DFT results

In3GaS6 (P1) | r2SCAN meta-GGA (remark: doubtful: the cell and its end members may not have kept one structure) | ΔH_mix relative to Ga2S3 (Cc) and In2S3 (Cc) 13.1 meV per atom